Calculated properties

* (110) surface of ZnF$_{2}$ with one extra ZnF$_{2}$ unit, reaction Zn(hfac)* + F* + Hhfac(g) → Zn(hfac)2* + HF(g) at the added Zn atom (originally bonded to 5 F), 1.65 nm² cell: ωB97M-V//r2SCAN+rVV10 (remark: not checked against measurements) reaction energy of the ligand's uptake -0.58 eV
* (10$\bar{1}$4)-oriented NiCl$_{2}$ surface, reaction Ni* + Cl* + CH4(g) → Ni(CH3)* + HCl(g) at a top Ni atom (originally bonded to 5 Cl), 1.44 nm² cell: r2SCAN+rVV10 (remark: not checked against measurements; another spin state is close in energy) reaction energy of the ligand's uptake 2.54 eV